Calculated properties

rev-vdW-DF2 gives the elementary step Ta(C₂H₄)(CH₃)₃Cl* + * → Ta(CH₃)₃Cl* + C₂H₄* on Al-terminated Al₃Ta(110) (remark: a lower path, on which other bonds change too, may exist) a TS Ta···C distance (bond cleavage) of 3.39 Å, a ν‡ (magnitude of the imaginary frequency, fixed slab) of 110 cm⁻¹, a Q_ads^TS (Bader, net) of -1.55 e and a ΔZPE‡ (forward) of -0.02 eV.